Calculated properties

With PBE, we obtain for HfMoO5 in #6 (-4.5% uniaxial strain along [100]) an elastic strain energy of 12.20 meV atom⁻¹ and an axial stress under uniaxial loading (tensile positive) of -5.375 GPa.
Calculations on InScZnO4 in #160 (-1% uniaxial strain along [11-20]) with SevenNet-l3i5 (machine-learned potential) yield an elastic strain energy of 0.549 meV atom⁻¹ and an axial stress under uniaxial loading (tensile positive) of -1.345 GPa.
With PET-OMAD-S (machine-learned potential), we obtain for W2MoSi6 in #21 (+1% biaxial strain in the (001) plane) an elastic strain energy of 3.014 meV atom⁻¹ and a mean biaxial stress (tension positive) of 3.563 GPa.
Calculations on NaLaTi2O6 in #121 (-1.2% biaxial strain in the (100) plane) with PBE yield an elastic strain energy of 3.971 meV atom⁻¹ and a mean biaxial stress (tension positive) of -4.300 GPa.
With MACE-MPA-0 (machine-learned potential), we obtain for Fe2Co2PtNi in Amm2 (+2% biaxial strain in the (001) plane, other dimensions held) an elastic strain energy of 11.26 meV atom⁻¹ and a mean biaxial stress (tension positive) of 7.041 GPa.
Calculations on ordered Sc0.5In0.5N in #166 (-1% biaxial strain in the (0001) plane) with PET-OMAD-S (machine-learned potential) yield an elastic strain energy of 3.169 meV atom⁻¹ and a mean biaxial stress (tension positive) of -4.367 GPa.
With PET-MAD-S 1.6 (machine-learned potential), we obtain for ScAuSi in #187 (-0.5% biaxial strain in the (0001) plane) an elastic strain energy of 0.660 meV atom⁻¹ and a mean biaxial stress (tension positive) of -1.238 GPa.
With PET-MAD-S 1.6+D3(BJ) (machine-learned potential), we obtain for HfZr2S3Se3 in #156 (-1.5% uniaxial strain along [11-20]) an elastic strain energy of 2.103 meV atom⁻¹ and an axial stress under uniaxial loading (tensile positive) of -1.880 GPa.